First-principles data

According to r²SCAN+rVV10, octafluorocyclobutane adsorbed on a free monolayer of WS2 (molecularly adsorbed at 0.72 per nm²) has a smallest interatomic distance between non-bonded adsorbate F and surface S atoms of 3.28 angstrom.